MnInO<sub>3</sub> in P6<sub>3</sub>cm
functional: r2SCAN+U
Bader partial charge averaged over Mn sites: 1.80 e
Bader partial charge averaged over In sites: 2.00 e
Bader partial charge averaged over O sites: -1.27 e

RbLiTiI<sub>6</sub> in P312
functional: r2SCAN+rVV10
highest nuclear quadrupole resonance frequency of iodine: 155 MHz

MnNi<sub>5</sub>Te in P4/mmm
functional: r2SCAN
compression modulus: 139 GPa

Li7N2H in R-3m
functional: r2SCAN
atomic volume: 11 Å^3/atom

Y2Pd2Sn in C2/c
functional: r2SCAN
plasma energy ħω_p: 2.18 eV
Fermi velocity v<sub>F</sub> (rms): 3.13 ×10⁵ m/s
product of resistivity and mean free path: 35.7 ×10⁻¹⁶ Ω m²
smallest intraband plasma frequency: 1.80 eV
Drude plasma energy (maximum over directions): 2.65 eV
product of bulk resistivity and mean free path (ρ<sub>0λ</sub>) along the optimal axis: 25.4 ×10⁻¹⁶ Ω m²

HfIrCu<sub>4</sub> in F-43m
functional: r2SCAN
imaginary part of the interband dielectric function at 0.5 eV: 54
imaginary part of the interband dielectric function at 0.75 eV: 45
imaginary part of the interband dielectric function at 1 eV: 38
imaginary part of the interband dielectric function at 1.25 eV: 41
imaginary part of the interband dielectric function at 1.5 eV: 23
imaginary part of the interband dielectric function at 2 eV: 18

Ir<sub>3</sub>Zn<sub>5</sub> in Cmmm
functional: r2SCAN
mean Bader basin volume V<sub>Bader</sub> of Ir: 18.6 Å3
mean Bader basin volume V<sub>Bader</sub> of Zn: 10.7 Å3

Sr2RhCu3Ga4 in P-4m2
functional: r2SCAN
number of electrons in occupied 4d states per Rh atom: 8.5
occupied Rh 4d band centre relative to E<sub>F</sub>: -2.44 eV
number of electrons in occupied 3d states per Cu atom: 9.7
occupied Cu 3d band centre relative to E<sub>F</sub>: -3.23 eV
number of electrons in occupied 4s states per Ga atom: 1.4
occupied Ga 4s band centre relative to E<sub>F</sub>: -6.28 eV